r²SCAN predicts that Ba2MgTe3 (#62) has a volume per atom of 38.0 Å3/atom.
r²SCAN gives the (100) surface of Sr3Rh4Pb13 (Pm-3n) a specific surface energy of 0.63 J/m^2.
r2SCAN+rVV10 gives the (001) surface of Sc2SiSe (I41/amd) a specific surface energy of 0.93 J/m^2.
diffusion Monte Carlo on cohesion (with LDA's fixed nodes, against r2SCAN) predicts that sodium aluminum hydroxycarbonate (NaAl(CO3)(OH)2) (#74) has a change in cohesive energy on going from DFT to diffusion QMC of -0.02 eV/atom.
r²SCAN gives tetragonal Heusler Rh2MnSb a largest local moment of 3.97 Bohr magnetons, a magnetic polarization J of 0.85 T, an unsigned degree of spin polarisation at EF of 5 % and a ferromagnetic stabilization energy relative to the lowest competing magnetic order of 16 meV per magnetic atom.
r2SCAN+rVV10 gives a (011)-oriented surface of Al2VO5 (#63) a specific surface energy of 1.16 J/m^2.
r2SCAN+U predicts that Mg2VF6 (#136) (remark: the magnetic order is undecided) has a net spin moment of 0.33 Bohr magnetons per atom.
r2SCAN+DMFT at 600 K with a fixed double counting, paramagnetic gives Mg3Fe20B6 (#225) a DMFT bandgap Eg in the PM phase of 0.0 eV, a highest DMFT-calculated instantaneous local moment along the quantization axis of 2.05 Bohr magnetons and a largest PM-state long-lived site magnetic moment along one axis calculated with DMFT of 1.10 Bohr magnetons.